Computed values

According to r2SCAN+rVV10, a (100) slab of Nb<sub>2</sub>Te<sub>3</sub> (niobium telluride) (C2/m, #12) has a work function φ of 4.7 eV.
According to r2SCAN+rVV10, In<sub>7</sub>AlSb<sub>8</sub> (indium aluminum antimonide) (F-43m, #216) has a formation energy of -0.2 eV atom⁻¹.
At the r2SCAN level, the (01-15) surface of Zr2BN (R-3m) shows an E<sub>surf</sub> of 2.3 J m-2.
At the r2SCAN level, a (-112) slab of SrCa<sub>3</sub>La<sub>2</sub>Sb<sub>2</sub>O<sub>12</sub> (P1, #1) shows an E<sub>surf</sub> of 1.2 J m-2.